chalcopyrite copper gallium sulfide in I-42d, #122; r²SCAN+rVV10; density: 4.46 g/cm³; energy above competing phases: -67 meV/atom; cohesive energy: 4.04 eV/atom [experiment: density = 4.35 g/cm³ (chalcopyrite)]
CoFeF7 in P-1; r²SCAN; density: 3.73 g/cm³; energy above competing phases: 9 meV/atom; cohesive energy: 3.89 eV/atom
KCu2P in R-3m, #166; r²SCAN; density: 3.32 g/cm³; energy above competing phases: 78 meV/atom; cohesive energy: 3.25 eV/atom
CsZnMnF6 in Imma, #74; r²SCAN; density: 4.33 g/cm³; energy above competing phases: -2 meV/atom; cohesive energy: 4.05 eV/atom
Rb2MgBeF6 in Fm-3m, #225; r²SCAN; density: 4.39 g/cm³; energy above competing phases: 194 meV/atom; cohesive energy: 4.49 eV/atom
Rb3ScV2O8 in P-3m1; r²SCAN+rVV10; density: 3.91 g/cm³; energy above competing phases: -32 meV/atom; cohesive energy: 5.62 eV/atom
cubic cesium silver iron chloride; r²SCAN+U; density: 3.91 g/cm³; energy above competing phases: -18 meV/atom
V3Tc2F15 in R32, #155; r²SCAN+U; density: 3.44 g/cm³; energy above competing phases: 20 meV/atom; states at Fermi level: 0.19 per eV per atom
RbNaZrF6 in P4/nmm, #129; GGA-PBEsol; density: 3.21 g/cm³
potassium hexabromotitanate in Fm-3m, #225; r²SCAN; density: 3.55 g/cm³; energy above competing phases: -20 meV/atom; cohesive energy: 3.26 eV/atom
ferroelectric LiTaO3 in R3c; r²SCAN; density: 7.45 g/cm³; energy above competing phases: -38 meV/atom; cohesive energy: 6.56 eV/atom [experiment: density = 7450 kg/m³ (single crystal, trigonal 3m)]
Zr2Mn4ZnN2 in I4mm, #107; r²SCAN+rVV10; density: 6.89 g/cm³; cohesive energy: 4.97 eV/atom; states at Fermi level: 0.39 per eV per atom